When an added fluorine atom in amorphous WSi2 (in one cell, at the most stable site, with nearby atoms Si 1.68, Si 2.22, Si 2.74 Å away, without zero-point energy) is calculated with PBEsol on rescaled r2SCAN geometries (remark: not checked against measurements; a cell of the glass isn't fully settled; a learned potential made the glass), the solution energy per atom at the energetically most favourable site, relative to F2(g) is -2.00 eV.

We ran PBEsol on rescaled r2SCAN geometries on an added chlorine atom in amorphous W2C (in one cell, at the most stable site, with nearby atoms W 2.36, W 2.37, W 2.45, W 2.50 Å away, without zero-point energy) (remark: not checked against measurements; a most stable site has a host atom moved to another place, and a lower one may have been missed; a learned potential made the glass) and found that its solution energy per atom at the energetically most favourable site, relative to Cl2(g) is 1.88 eV.

We ran PBEsol on rescaled r2SCAN geometries on an added carbon atom in amorphous Ti35Si22N43 (mean over cells, without zero-point energy) (remark: not checked against measurements; a most stable site has a host atom moved to another place, and a lower one may have been missed; a site's energy may be too low, if the glass itself settled; a cell of the glass isn't fully settled; a learned potential made the glass) and found that its E_sol per atom at the most stable site, diamond reference is -0.12 eV.

We ran PBEsol on rescaled r2SCAN geometries on an added hydrogen atom in amorphous Cu60Zr40 (in one cell, at the most stable site, with nearby atoms Zr 2.07, Zr 2.12, Zr 2.12, Zr 2.14 Å away, without zero-point energy) (remark: the same calculation in r2SCAN missed its lab check on diffusion barriers; a learned potential made the glass) and found that its solution energy per atom at the energetically most favourable site, relative to H2(g) is -0.98 eV.

When an added fluorine atom in amorphous Ta36Si14N50 (in one cell, at the most stable site, with nearby atoms Ta 2.14, Ta 2.21, N 2.57 Å away, without zero-point energy) is calculated with RPBE on rescaled r2SCAN geometries (remark: not checked against measurements; a most stable site has a host atom moved to another place, and a lower one may have been missed; a learned potential made the glass), the solution energy per atom at the energetically most favourable site, relative to F2(g) is -3.70 eV.

When an added fluorine atom in amorphous TiN (in one cell, at the most stable site, with nearby atoms Ti 2.06, Ti 2.13, Ti 2.13 Å away, without zero-point energy) is calculated with r2SCAN meta-GGA (remark: not checked against measurements; the glass itself settled at a site, which makes this unsure; a most stable site has a host atom moved to another place, and a lower one may have been missed; a learned potential made the glass), the solution energy per atom at the energetically most favourable site, relative to F2(g) is -5.23 eV.

We ran RPBE on rescaled r2SCAN geometries on an extra C atom in amorphous Al60Ti40 (in one cell, at the most stable site, with nearby atoms Ti 2.03, Ti 2.04, Al 2.07, Ti 2.12, Ti 2.18, Ti 2.18 Å away, without zero-point energy) (remark: not checked against measurements; a learned potential made the glass) and found that its E_sol per atom at the most stable site, diamond reference is -1.05 eV.

When an added oxygen atom in amorphous Ni60Nb40 (in one cell, at the most stable site, with nearby atoms Nb 2.07, Nb 2.07, Nb 2.10, Nb 2.27, Nb 2.45 Å away, without zero-point energy) is calculated with RPBE on rescaled r2SCAN geometries (remark: not checked against measurements; a learned potential made the glass), the E_sol (most stable site, per atom, vs. triplet O2 gas) is -2.99 eV.

We ran PBEsol on rescaled r2SCAN geometries on an added oxygen atom in amorphous Zr41Si11N48 (in one cell, at the most stable site, with nearby atoms Si 1.71, Zr 2.24, Zr 2.27, Zr 2.29 Å away, without zero-point energy) (remark: not checked against measurements; the glass itself settled at a site, which makes this unsure; a most stable site has a host atom moved to another place, and a lower one may have been missed; a learned potential made the glass) and found that its E_sol (most stable site, per atom, vs. triplet O2 gas) is -4.94 eV.

When an added carbon atom in amorphous Ti42C17N41 (in one cell, at the most stable site, with nearby atoms C 1.41, C 1.45, Ti 2.05, Ti 2.57 Å away, without zero-point energy) is calculated with PBEsol on rescaled r2SCAN geometries (remark: not checked against measurements; the glass itself settled at a site, which makes this unsure; a most stable site has a host atom moved to another place, and a lower one may have been missed; a learned potential made the glass), the E_sol per atom at the most stable site, diamond reference is -0.06 eV.

We ran r2SCAN meta-GGA on an added sulfur atom in amorphous MoN (mean over cells, without zero-point energy) (remark: not checked against measurements; a most stable site has a host atom moved to another place, and a lower one may have been missed; a cell of the glass isn't fully settled; a learned potential made the glass) and found that its E_sol (most stable site, per atom, vs. triplet S2 gas) is -1.31 eV.

When an added boron atom in amorphous Ti35Al15N50 (in one cell, at the most stable site, with nearby atoms N 1.44, Ti 2.06, Al 2.19, Ti 2.19, Ti 2.24, Ti 2.38 Å away, without zero-point energy) is calculated with r2SCAN meta-GGA (remark: not checked against measurements; a site's energy may be too low, if the glass itself settled; a cell of the glass isn't fully settled; a most stable site has a host atom moved to another place, and a lower one may have been missed; a learned potential made the glass), the solution energy per solute atom at the energetically preferred site, with respect to α-rhombohedral boron is -0.68 eV.

We ran r2SCAN meta-GGA on an added oxygen atom in amorphous Ta4N5 (in one cell, at the most stable site, with nearby atoms Ta 1.95, Ta 2.15, Ta 2.36 Å away, without zero-point energy) (remark: not checked against measurements; a most stable site has a host atom moved to another place, and a lower one may have been missed; a learned potential made the glass) and found that its E_sol (most stable site, per atom, vs. triplet O2 gas) is -4.36 eV.

We ran PBEsol on rescaled r2SCAN geometries on an extra N atom in amorphous Ta50N32O18 (mean over cells, without zero-point energy) (remark: not checked against measurements; a site's energy may be too low, if the glass itself settled; a most stable site has a host atom moved to another place, and a lower one may have been missed; a cell of the glass isn't fully settled; a learned potential made the glass) and found that its solution energy per atom at the energetically most favourable site, relative to N2(g) is -2.35 eV.

We ran RPBE on rescaled r2SCAN geometries on an added boron atom in amorphous Ta36Si14N50 (in one cell, at the most stable site, with nearby atoms Ta 2.15, Ta 2.16, Ta 2.17, Ta 2.17, Ta 2.21, Ta 2.22 Å away, without zero-point energy) (remark: not checked against measurements; the glass itself settled at a site, which makes this unsure; a most stable site has a host atom moved to another place, and a lower one may have been missed; a learned potential made the glass) and found that its solution energy per solute atom at the energetically preferred site, with respect to α-rhombohedral boron is -0.64 eV.

We ran PBEsol on rescaled r2SCAN geometries on an added chlorine atom in amorphous Ti37Al27C36 (in one cell, at the most stable site, with nearby atoms Ti 2.46, Ti 2.54, Ti 2.57, Ti 2.75, Ti 2.95 Å away, without zero-point energy) (remark: not checked against measurements; a site's energy may be too low, if the glass itself settled; a most stable site has a host atom moved to another place, and a lower one may have been missed; a learned potential made the glass) and found that its solution energy per atom at the energetically most favourable site, relative to Cl2(g) is -0.47 eV.

When an added carbon atom in amorphous W64B20N16 (mean over cells, without zero-point energy) is calculated with RPBE on rescaled r2SCAN geometries (remark: not checked against measurements; a cell of the glass isn't fully settled; a site's energy may be too low, if the glass itself settled; a most stable site has a host atom moved to another place, and a lower one may have been missed; a learned potential made the glass), the E_sol per atom at the most stable site, diamond reference is -0.34 eV.

We ran PBEsol on rescaled r2SCAN geometries on an added boron atom in amorphous W2N (mean over cells, without zero-point energy) (remark: not checked against measurements; the glass itself settled at a site, which makes this unsure; a most stable site has a host atom moved to another place, and a lower one may have been missed; a cell of the glass isn't fully settled; a learned potential made the glass) and found that its solution energy per solute atom at the energetically preferred site, with respect to α-rhombohedral boron is -1.51 eV.

We ran r2SCAN meta-GGA on an extra F atom in amorphous Ta50Si20N30 (in one cell, at the most stable site, with nearby atoms Ta 2.15, Ta 2.27, Ta 2.28, Ta 2.45 Å away, without zero-point energy) (remark: not checked against measurements; a most stable site has a host atom moved to another place, and a lower one may have been missed; a learned potential made the glass) and found that its solution energy per atom at the energetically most favourable site, relative to F2(g) is -3.15 eV.

When an added boron atom in amorphous WN (mean over cells, without zero-point energy) is calculated with r2SCAN meta-GGA (remark: not checked against measurements; a most stable site has a host atom moved to another place, and a lower one may have been missed; a learned potential made the glass), the solution energy per solute atom at the energetically preferred site, with respect to α-rhombohedral boron is -1.13 eV.

When an added carbon atom in amorphous WN (mean over cells, without zero-point energy) is calculated with r2SCAN meta-GGA (remark: not checked against measurements; a most stable site has a host atom moved to another place, and a lower one may have been missed; a cell of the glass isn't fully settled; a learned potential made the glass), the E_sol per atom at the most stable site, diamond reference is 0.01 eV.

When an added boron atom in amorphous Ta2N (mean over cells, without zero-point energy) is calculated with RPBE on rescaled r2SCAN geometries (remark: not checked against measurements; a most stable site has a host atom moved to another place, and a lower one may have been missed; a site's energy may be too low, if the glass itself settled; a learned potential made the glass), the solution energy per solute atom at the energetically preferred site, with respect to α-rhombohedral boron is -1.51 eV.

When an extra O atom in amorphous W64B20N16 (in one cell, at the most stable site, with nearby atoms W 2.01, W 2.04, W 2.08, W 2.11 Å away, without zero-point energy) is calculated with r2SCAN meta-GGA (remark: not checked against measurements; a learned potential made the glass), the E_sol (most stable site, per atom, vs. triplet O2 gas) is -2.37 eV.

When an extra Br atom in amorphous Ti42Si8N50 (mean over cells, without zero-point energy) is calculated with r2SCAN meta-GGA (remark: not checked against measurements; the glass itself settled at a site, which makes this unsure; a most stable site has a host atom moved to another place, and a lower one may have been missed; a cell of the glass isn't fully settled; a site's energy may be too low, if the glass itself settled; a learned potential made the glass), the solution energy per atom at the energetically most favourable site, relative to Br2(g) is -1.30 eV.